DFT results

CsCl-type LiPd was studied in PBE, where its E<sub>form</sub> equals -0.41 eV per atom.
ordered Cd<sub>0.2</sub>Zn<sub>0.8</sub>S (R3m, no. 160) was studied in SevenNet-0 (machine-learned potential), where its E<sub>form</sub> equals -0.76 eV per atom.
HfV3C4 (C2/m) was studied in revPBE (remark: doubtful: it includes the strain energy of another functional's geometry), where its E<sub>form</sub> equals -0.50 eV per atom.
Within PBEsol, Hf<sub>2</sub>NbO<sub>8</sub>Ti (P-4m2, no. 115) is found to have an E<sub>form</sub> of -3.19 eV per atom.
In3B5C (Amm2) was studied in SevenNet-0 (machine-learned potential) (remark: doubtful: it relaxed to a cell whose proportions differ from the given one's by over 8%), where its E<sub>form</sub> equals 0.49 eV per atom.
MgO<sub>2</sub>Sn (P2<sub>1</sub>/m, no. 11) was studied in PBE+D3(BJ), where its E<sub>form</sub> equals -1.85 eV per atom.
Within PBEsol, Nb<sub>2</sub>O<sub>9</sub>Sn<sub>3</sub>Sr (P-3m1, no. 164) is found to have an E<sub>form</sub> of -2.12 eV per atom.
Co<sub>3</sub>Ni (P-6m2, no. 187) was studied in r2SCAN (remark: doubtful: it includes the strain energy of another functional's geometry), where its E<sub>form</sub> equals -0.01 eV per atom.
AuInSn (Cm, no. 8) was studied in PBEsol, where its E<sub>form</sub> equals -0.21 eV per atom.
Within PBE+D3(BJ), S<sub>4</sub>WZr (P-6m2, no. 187) is found to have an E<sub>form</sub> of -1.14 eV per atom.
Within PET-OMat-S (machine-learned potential), CoCuTi<sub>2</sub> (P4/mmm, no. 123) is found to have an E<sub>form</sub> of -0.21 eV per atom.
C<sub>6</sub>Hf<sub>2</sub>MoTa<sub>3</sub> (Cm, no. 8) was studied in RPBE (remark: doubtful: it includes the strain energy of another functional's geometry), where its E<sub>form</sub> equals -0.64 eV per atom.